DFT results

Calculations on Au3 Sr1 (R-3m) with PET-OMat-S (machine-learned potential) yield a lowest optical phonon at the zone centre (negative if imaginary) of 32.51 cm⁻¹. With MACE-MPA-0 (machine-learned potential), we obtain for Sr2Ag2PtO2Se2 (I4/mmm) (remark: doubtful: it relaxed to a cell whose proportions differ from the given one's by over 8%) a lowest optical phonon at the zone centre (negative if imaginary) of -191.0 cm⁻¹.